DFT results

| Crystal | Space group | Method | Remark | Formation energy per atom [eV/atom] |
|---|---|---|---|---|
| Na5Ni9O16 (sodium nickel oxide) | P2/m | PBE+U | - | -1.22 |
| InB2N2P | Cm | PW91 | doubtful: it includes the strain energy of another functional's geometry | -0.23 |
| Co-Ag compound CoAg | P6_3/mmc | DFT (r2SCAN) | - | 0.41 |
| WSSe | P3m1 | optB88-vdW | doubtful: it includes the strain energy of another functional's geometry | -0.76 |
| ZrSi3O8 | R3m | DFT (r2SCAN) | doubtful: it includes the strain energy of another functional's geometry | -3.08 |
| CdZn3O4 (cadmium zinc oxide) | Amm2 | DFT (PBE) | - | -1.28 |
| Ga2PAs | R-3m | DFT (PBEsol) | - | -0.06 |
| Ni3Au3Sn2 | Pm | DFT (PBE) | doubtful: it includes the strain energy of another functional's geometry | -0.01 |
| MgZnSe2 (magnesium zinc selenide) | Imma | DFT-LDA | - | -0.79 |
| Si4C3Ge | P3m1 | rev-vdW-DF2 | - | 0.03 |
| orthorhombic ZnSiN2 | Pna21 | revPBE+D3(BJ) | - | -0.99 |
| Ba2OsCdC6 (barium osmium cadmium carbide) | Fm-3m | MACE-MPA-0 (machine-learned potential) | - | 1.60 |
| Na-Ag-Al compound NaAg3Al | P6/mmm | DFT (r2SCAN) | - | -0.03 |
| CaZn3O4 | I-42m | PBE+D4 | doubtful: it includes the strain energy of another functional's geometry | -1.81 |
| PbLa2TiO6 (lead lanthanum titanium oxide) | R-3 | MACE-MPA-0 (machine-learned potential) | - | -2.96 |
| Ag2FBr | Pmmn | PET-MAD-S 1.6 (machine-learned potential) | - | -0.85 |